Simulation summary

SrRuB (space group P4/nmm) | r2SCAN+rVV10 | volume 23.5 Å³/atom